Calculated properties

[PBEsol+D3] CsAlSe2 in C2/c (remark: doubtful: it includes the strain energy of another functional's geometry): formation energy = -1.3 eV/atom
[r²SCAN] Nb2Ge in I4/mcm, substitutional Ti on the Nb site, 1 in 16: substitution energy = -0.4 eV
[HISS] zirconium(IV) telluride in C2/m, (001) slab, 14.5 Å film (remark: doubtful: it includes the strain energy of another functional's geometry): surface energy = 1.0 J/m2
[HSEsol+SOC] Ba5ZnCd5 in Amm2: calculated band gap = 0.0 eV